Calculated properties

formula; symmetry; system; functional; remark; result
Ca2RhPt3; R-3m, no. 166; +2.25% shear strain between [1-100] and [0001]; PET-OMat-S (machine-learned potential); -; "strain energy 1.614 meV/atom; shear stress 1.242 GPa"
SrCaZrPbO6; R3, no. 146; +0.8% uniaxial strain along [1-100]; MACE-MPA-0 (machine-learned potential); -; "strain energy 0.450 meV/atom; longitudinal stress in uniaxial tension (+) or compression (−) 1.237 GPa"
RaMgPH; P3m1, no. 156; +1% biaxial strain in the (0001) plane, other dimensions held; rVV10+SOC; -; "strain energy 1.822 meV/atom; ⟨σ∥⟩ (tension positive) 1.231 GPa"
Zn6S5Te; Cm, no. 8; +1% uniaxial strain along [010]; PET-OMat-S (machine-learned potential); -; "strain energy 0.550 meV/atom; longitudinal stress in uniaxial tension (+) or compression (−) 0.798 GPa"
AuIrS2; R-3m, no. 166; +1% uniaxial strain along [0001]; DFT (PBEsol); -; "strain energy 1.432 meV/atom; longitudinal stress in uniaxial tension (+) or compression (−) 2.453 GPa"
RbK2LaBr6; R3, no. 146; +0.5% biaxial strain in the (0001) plane; MACE-MPA-0+D3(BJ) (machine-learned potential); -; "strain energy 0.128 meV/atom; ⟨σ∥⟩ (tension positive) 0.101 GPa"
chalcopyrite MgSiAs2; -; -3% biaxial strain in the (110) plane; PET-OMat-S+D3(BJ) (machine-learned potential); -; "strain energy 10.06 meV/atom; ⟨σ∥⟩ (tension positive) -2.332 GPa"
B2PSb; P-4m2, no. 115; +3.38% shear strain between [110] and [001]; DFT (PBEsol); -; "strain energy 6.635 meV/atom; shear stress 4.378 GPa"
TaTe4; P4/mcc, no. 124; +0.8% uniaxial strain along [001]; optB88-vdW; -; "strain energy 0.599 meV/atom; longitudinal stress in uniaxial tension (+) or compression (−) 0.769 GPa"
ZnIn2SnN4; I-4, no. 82; +2.25% shear strain between [100] and [001]; PBEsol+D3(BJ); -; "strain energy 1.960 meV/atom; shear stress 1.876 GPa"
Pd2In3; P-3m1; -2.4% biaxial strain in the (0001) plane; TM; doubtful: the k-mesh, or the interpolation on it, may be too coarse; "strain energy 15.51 meV/atom; ⟨σ∥⟩ (tension positive) -5.457 GPa"
KNa2ZnH5; Immm; -0.5% biaxial strain in the (001) plane; DFT (r2SCAN); -; "strain energy 0.145 meV/atom; ⟨σ∥⟩ (tension positive) -0.369 GPa"
CdHgSTe; Pmm2, no. 25; -0.8% biaxial strain in the (001) plane; Stillinger-Weber (force field); -; "strain energy 0.677 meV/atom; ⟨σ∥⟩ (tension positive) -0.467 GPa"
Cd5S3Te2; I-4m2, no. 119; -1.5% uniaxial strain along [001]; rev-vdW-DF2; -; "strain energy 0.443 meV/atom; longitudinal stress in uniaxial tension (+) or compression (−) -0.283 GPa"
PtAg3; Pm-3m, no. 221; +3% uniaxial strain along [111], other dimensions held; PET-OMAD-S (machine-learned potential); -; "strain energy 9.287 meV/atom; longitudinal stress in uniaxial tension (+) or compression (−) 5.985 GPa"
MgCdZnO3; P3m1, no. 156; +1.5% uniaxial strain along [1-100], other dimensions held; MACE-MPA-0 (machine-learned potential); -; "strain energy 1.459 meV/atom; longitudinal stress in uniaxial tension (+) or compression (−) 2.251 GPa"
InAlP2; P-4m2, no. 115; -3% biaxial strain in the (100) plane; DFT-LDA; -; "strain energy 19.68 meV/atom; ⟨σ∥⟩ (tension positive) -4.746 GPa"
Ba2ZnTe2F2; P-4m2, no. 115; +3.38% shear strain between [001] and [100]; DFT (PBEsol); -; "strain energy 2.811 meV/atom; shear stress 1.032 GPa"
CuAu-ordered GaAlAs2; P-4m2, no. 115; -2.25% biaxial strain in the (100) plane; GFN1-xTB (tight binding); -; "strain energy 8.346 meV/atom; ⟨σ∥⟩ (tension positive) -2.628 GPa"
TiSn3S3Se5; P3m1, no. 156; +1.6% uniaxial strain along [1-100], other dimensions held; rVV10; -; "strain energy 1.675 meV/atom; longitudinal stress in uniaxial tension (+) or compression (−) 1.482 GPa"
Sr2HfO4; Pbam, no. 55; -1.5% biaxial strain in the (001) plane; PET-OMat-S (machine-learned potential); -; "strain energy 5.089 meV/atom; ⟨σ∥⟩ (tension positive) -3.654 GPa"
MgZnSn2As4; I-4, no. 82; -1% biaxial strain in the (100) plane; DFT (PBEsol); -; "strain energy 1.198 meV/atom; ⟨σ∥⟩ (tension positive) -0.738 GPa"
Cs3TlF4; R3m, no. 160; +1% biaxial strain in the (0001) plane; DFT (r2SCAN); -; "strain energy 0.515 meV/atom; ⟨σ∥⟩ (tension positive) 0.310 GPa"
Ti2ZrS4Se2; P3m1, no. 156; +1% biaxial strain in the (0001) plane; r2SCAN+D3(BJ); -; "strain energy 1.953 meV/atom; ⟨σ∥⟩ (tension positive) 1.528 GPa"
MgGeN2; R-3m, no. 166; +1.5% biaxial strain in the (10-10) plane; DFT (r2SCAN); -; "strain energy 5.764 meV/atom; ⟨σ∥⟩ (tension positive) 6.729 GPa"
chalcopyrite CdSiAs2; -; +3% shear strain between [110] and [001]; PBEsol+D3; -; "strain energy 2.982 meV/atom; shear stress 1.378 GPa"
ZnS; R3m, no. 160; +3% biaxial strain in the (0001) plane; DFT-LDA; -; "strain energy 17.15 meV/atom; ⟨σ∥⟩ (tension positive) 4.718 GPa"
Ba2SrO3; Immm; +3% uniaxial strain along [010]; rigid-ion Morse (force field); -; "strain energy 6.664 meV/atom; longitudinal stress in uniaxial tension (+) or compression (−) 3.437 GPa"
CdZnSe2; R3m; +2% biaxial strain in the (0001) plane; vdW-DF2; -; "strain energy 5.477 meV/atom; ⟨σ∥⟩ (tension positive) 1.528 GPa"
Al3BP3As; Pmm2, no. 25; -1% biaxial strain in the (001) plane; PET-OMat-S (machine-learned potential); -; "strain energy 1.821 meV/atom; ⟨σ∥⟩ (tension positive) -1.567 GPa"
InGa5Bi6; P3m1; -1% biaxial strain in the (0001) plane; DFT (r2SCAN); -; "strain energy 1.863 meV/atom; ⟨σ∥⟩ (tension positive) -0.888 GPa"
Sr3PbO4; Amm2, no. 38; +3% biaxial strain in the (100) plane; r2SCAN+rVV10+SOC; -; "strain energy 15.56 meV/atom; ⟨σ∥⟩ (tension positive) 4.451 GPa"